First-principles data

DFT (r2SCAN) predicts that TaNbW2Ge2Si6 (Pc) (2 + 2 superlattice) has an average bond length from Nb to its 10 closest atoms of 2.694 Å and an average bond length from Ta to its 10 closest atoms of 2.696 Å.